Compound; Space group; Case; Method; Remark; avg. phonon-defect scattering rate (ΔIFC only, f = 2 THz) [ns⁻¹]; avg. phonon-defect scattering rate (ΔIFC only, f = 3 THz) [ns⁻¹]; avg. phonon-defect scattering rate (ΔIFC only, f = 4 THz) [ns⁻¹]; avg. phonon-defect scattering rate (ΔIFC only, f = 6 THz) [ns⁻¹]; avg. phonon-defect scattering rate (ΔIFC only, f = 8 THz) [ns⁻¹]; avg. phonon-defect scattering rate (ΔIFC only, f = 12 THz) [ns⁻¹]
3C-SiC; F-43m; Fe on Si's site, charge +2, 2 unpaired electrons, no free-carrier scattering, 1e20 defects/cm³; PBEsol (partly with r²SCAN force constants) + T-matrix and Boltzmann transport; "the same calculation in r2SCAN missed its lab check on dopants that give free carriers; the defect's scattering is probably a little low; leaves out scattering by the defect's spin or reorientation; from a small supercell, whose images affect the defect strongly"; 0.14; 0.74; 2.3; 11; 41; 70